Computed values

crystal & space group & system & measured & theory & remark & surface energy [J/m²] \\
\hline
Sr2AgO2Br & R-3m & (11-20) surface, 8.0 Å film & - & PET-OMat-S (machine-learned potential) & - & 0.5 \\
Ta$_{2}$AlC MAX phase & - & (11$\bar{2}$0) surface plane, 4.6 Å film & - & HSE06 & doubtful: it includes the strain energy of another functional's geometry & 2.9 \\
Pb4CdS5 & I4 & (110) surface, 19.4 Å film & - & r2SCAN+rVV10+SOC & doubtful: it includes the strain energy of another functional's geometry & 0.4 \\
orthorhombic Rb$_{2}$RhCo$_{2}$S$_{4}$ & Fmmm, #69 & (110) surface plane, 4.9 Å film & - & r2SCAN & - & 0.7 \\
La3Zn2 & I4/mmm & (110) surface, 7.9 Å film & - & LDA & doubtful: it includes the strain energy of another functional's geometry & 0.9 \\
orthorhombic CaLaNiCu & Amm2, #38 & (110) surface plane, 7.1 Å film & - & HSE06 & doubtful: it includes the strain energy of another functional's geometry & 0.8 \\
monoclinic Mg$_{2}$Zn$_{2}$Se$_{3}$Te & Cm, #8 & (010) surface plane, 4.2 Å film & - & HSE06 & - & 0.3 \\
monoclinic Ga$_{5}$PAs$_{2}$Sb$_{2}$ & Cm, #8 & (010) surface plane, 4.1 Å film & - & r2SCAN & - & 0.5 \\
tetragonal ZrTiAg & P4/nmm, #129 & (101) surface plane, 9.7 Å film & - & r2SCAN+D3(BJ)-ATM & - & 2.1 \\
rhombohedral In$_{3}$Se$_{2}$ & R$\bar{3}$m, #166 & (10$\bar{1}$1) surface plane, 7.0 Å film & - & TM & doubtful: it includes the strain energy of another functional's geometry & 0.6 \\
rhombohedral Sr$_{2}$RhZn & R3m, #160 & (11$\bar{2}$0) surface plane, 4.3 Å film & - & HSE12s & doubtful: it includes the strain energy of another functional's geometry & 0.5 \\
orthorhombic TaV$_{5}$W$_{6}$ & Immm, #71 & (001) surface plane, 19.6 Å film & - & r2SCAN+SOC & doubtful: it includes the strain energy of another functional's geometry & 3.2 \\
tetragonal LaRuPdSi$_{2}$ & I$\bar{4}$m2, #119 & (100) surface plane, 6.2 Å film & - & r2SCAN & - & 1.7 \\
cubic W & Pm$\bar{3}$n, #223 & (311) surface plane, 5.9 Å film & W (bcc, Im-3m): mean surface energy 2.8 J/m² & r2SCAN+SOC & doubtful: it includes the strain energy of another functional's geometry & 3.9 \\
rhombohedral Ta$_{3}$Ru$_{4}$Al & R$\bar{3}$m, #166 & (11$\bar{2}$0) surface plane, 8.7 Å film & - & r2SCAN & - & 2.3 \\
hexagonal V$_{4}$GeSiN$_{2}$ & P$\bar{6}$m2, #187 & (11$\bar{2}$0) surface plane, 5.9 Å film & - & r2SCAN+D3(BJ)-ATM+SOC & doubtful: it includes the strain energy of another functional's geometry & 2.3 \\
tetragonal ordered In$_{0.5}$Ga$_{0.5}$Bi & I$\bar{4}$2d, #122 & (110) surface plane, 4.6 Å film & - & r2SCAN+rVV10 & doubtful: it includes the strain energy of another functional's geometry & 0.4 \\
monoclinic Pd$_{2}$Ag$_{5}$ & C2/c, #15 & (001) surface plane, 3.7 Å film & - & r2SCAN & - & 1.3 \\
tetragonal SrAuAs & I4$_{1}$md, #109 & (110) surface plane, 6.2 Å film & - & r2SCAN & - & 0.6 \\
monoclinic MgHg$_{2}$SeTe$_{2}$ & Cm, #8 & (010) surface plane, 6.8 Å film & - & PBEsol & - & 0.3 \\
monoclinic CdPbAsP & Cc, #9 & (010) surface plane, 12.9 Å film & - & PET-OMat-S (machine-learned potential) & - & 0.4 \\
Mg3V2O8 & R-3m & (0001) surface, 4.6 Å film & - & MS2 & doubtful: it includes the strain energy of another functional's geometry & 2.1 \\
monoclinic MnAuO$_{3}$ & P2$_{1}$/m, #11 & (100) surface plane, 4.4 Å film & - & HSE06 & not the ground state; doubtful: it includes the strain energy of another functional's geometry & 0.5 \\
trigonal Sc$_{2}$Au$_{3}$In & P$\bar{3}$m1, #164 & (10$\bar{1}$0) surface plane, 12.3 Å film & - & r2SCAN & - & 1.2 \\